Within PBEsol on rescaled r2SCAN geometries, the argon interstitial (Ar_i) in MoN [Pnma, No. 62] (Ar kicks one N atom off its site and occupies it, Ar pressure of 1 bar, assuming no compound formation) (remark: not checked against measurements; the defect's cell may have distorted, which slightly raises its energy; the small cell strains the interstitial, raising its energy) is found to have a log₁₀ ceq (dissolved Ar atoms per host atom, T = 100 °C) of -177.8, a log₁₀ ceq (dissolved Ar atoms per host atom, T = 400 °C) of -101.7 and a log₁₀ ceq (dissolved Ar atoms per host atom, T = 800 °C) of -66.4.
Within PBE0-D3(BJ) on r2SCAN+rVV10 geometries, the reaction Hf-O + H2S → Hf-SH + H-O of one molecule with one Hf-O bond in amorphous phase of HfO2 (attack on Hf bonded to 5 O, cleaving one typical 2.01 Å bond to O that links 3 Hf, at 104° and 137° to that bond) (remark: barely checked against measurements; a learned potential made the glass; other bonds change too; probably about 0.2 eV too low, to judge by coupled cluster on molecules; the search is unsure in glasses with a metal; the attacked bond doesn't fully break) is found to have a transition-state energy relative to the gas-phase molecule and pristine glass of 4.59 eV and an activation energy relative to the molecule's lowest-energy state next to the bond of 0.18 eV.
Cd on Al's site in α-Al2O3 [R-3c] (charge 0, spin 1/2, about C1 symmetry, nucleus: O with 3 Al at 1.82 to 1.95 Å and 1 Cd at 2.23 Å, 2.67 Å from the atom with the most spin) was studied in r2SCAN on HSE06 geometries (remark: the sign means little, as η is near 1), where its ¹⁷O NQCC equals 1.62 MHz.
Within r2SCAN molecular dynamics, one impact of a neutral 8 eV He atom on W(100) without adsorbates (normal incidence, impact parameters 1.87 Å to top-layer W and 0.60 Å to W at depth 1.5 Å, slab at 0 K, depth measured from the topmost host atom, positive inward) (remark: one trajectory, not a mean) is found to have a depth coordinate of the projectile at time 0.7 fs of -2.97 Å, a depth coordinate of the projectile at time 4 fs of -2.32 Å, a depth coordinate of the projectile at time 7.4 fs of -1.67 Å, a depth coordinate of the projectile at time 10.9 fs of -1.03 Å, a depth coordinate of the projectile at time 14.8 fs of -0.39 Å and a depth coordinate of the projectile at time 20.7 fs of 0.33 Å.